DFT results

Crystal  System  Method  Remark  Activation free energy at 25 °C (largest rise from the reactants or any earlier minimum) [kJ/mol]  log₁₀(k_TST/s⁻¹) per bond (25 °C, [etchant] = 1 M)
aqueous cleavage of the Zn-O bond of Zn(OH)(H2O)2-OIn(OH)2(H2O) (a cluster model of an oxide of In, Ga, Zn or Sn, such as IGZO or ITO) by F⁻  3 added explicit waters, c(etchant) = 1 mol/L, via initial addition of the new group to the metal  ωB97M-V/SMD//B3LYP-D4  this method missed its lab check; the metal has fewer neighbors than in many solids, so may react far more easily than its film; the metal may hold too few waters; ωB97M-V's barriers on metals are below measured ones; forms with a further bridge, which can be much lower, were left out  34.6  6.7